Simulation summary

Within r2SCAN+rVV10, the reaction OH* + Hhfac → hfac* + H2O (Hhfac = hexafluoroacetylacetone (enol)) on methylated amorphous SiO2 with 2.8 Si-CH3/nm² and 1.4 OH/nm² (model of SiOCH) (in-plane cell area 1.45 nm²) (remark: one patch of a glass that a learned potential made; the slab may have a lower form) is found to have a Bader partial charge on the reacting Si atom in the transition-state structure of 3.35 e and a Bader partial charge on the reacting H atom in the transition-state structure of 0.57 e.
Within r2SCAN meta-GGA, substitutional F at the O site in a-InGaZnO with In:Ga:Zn = 4:2:3 (EF = EC, relative to ½F2 and ½O2, O site with In neighbors at 2.09, 2.19, 2.24 and 2.28 Å in the pristine host) (remark: a learned potential made the glass; not checked against measurements; one site in one model; in a larger cell the conduction band may take its electrons) is found to have a formation energy of the defect in the -1 charge state of 0.27 eV.
Within harmonic transition-state theory on r2SCAN+rVV10//rev-vdW-DF2, the reaction Ru(dmpd)2* → Ru(CH3C(CH)CHC(CH2)CH3)(dmpd)* + H* on Ru(0001) precovered with 7.5 NH per nm² (1.59 nm² cell, dmpd: 2,4-dimethylpentadienyl) (remark: the same calculation in rev-vdW-DF2 missed its lab check on clean surfaces' barriers; the barrier may be too high, as the path starts above the reactants' lowest state; may be too fast, as any rise to the separated fragments isn't counted) is found to have a log10 of the forward rate constant in s⁻¹ at 200 °C of 10.9, a log10 of the forward rate constant in s⁻¹ at 300 °C of 11.2, a log10 of the forward rate constant in s⁻¹ at 400 °C of 11.4 and a log10 γ (reaction probability per gas-phase collision with the surface, no blocking by the layer, 300 °C) of -1.6.
the gas-phase EI fragmentation Zn(NiPr2) + e⁻ → [NiPr2]⁺ (rearrangement ion) + Zn + 2e⁻ was studied in B2GP-PLYP-D3(BJ)//ωB97X-D3(BJ) (remark: not checked against measurements), where its reaction threshold energy from thermochemistry at 0 K equals 5.61 eV.
Within r2SCAN meta-GGA, a Ga atom (bonded to 5 O; to 4 O without the defect; 2.45 Å from the defect) at interstitial H (charge -1; as a hydroxyl; nearest metals Ga at 2.4 Å, Ga at 2.6 Å, Zn at 2.9 Å, In at 2.9 Å and Zn at 3.0 Å) in amorphous InGaZnO4 (remark: not checked against measurements; a learned potential made the glass; it may ionize in a larger cell; metals trap two of the electrons, and in HSE06 such forms are almost never as stable as charge +1; includes a lasting rearrangement of the glass; without the cell's charged background, about 0.2 eV higher per unit of positive charge; with the core hole its sign may differ) is found to have an initial-state Ga 1s core-level shift (CLS) from the mean Ga binding energy in the defect-free film of 0.24 eV and an initial-state ΔBE(Ga 1s) vs. the same atom without the defect of 0.09 eV.
Within dielectric-dependent range-separated hybrid r2SCAN, Y substitutional at the Mo site of freestanding single-layer 2H-MoS2 (remark: a further charge may be stable) is found to have an upper limit of the stable charge-state range of 1 e and a stable charge state, min. of -2 e.
Zr on B's site in Al7BN8 (Cm) (an ordered alloy) was studied in DD-RSH-CAM, where its shortest Zr–N bond length, q = -2 equals 2.08 angstrom and its displacement of Zr from the lattice site in charge state -2 equals 0.31 angstrom.
Within r2SCAN-D4//ωB97X-D3(BJ), the reactant complex of the gas-phase silylation Cu(iPr-amd) + Si2H6 → Cu(SiH3) + SiH3N(C(CH3)(NCH(CH3)2))(CH(CH3)2) (singlet; iPr-amd: N,N'-diisopropylacetamidinate) (remark: not checked against measurements) is found to have an enthalpy at 298 K with respect to the infinitely separated reactants of -149.1 kJ/mol.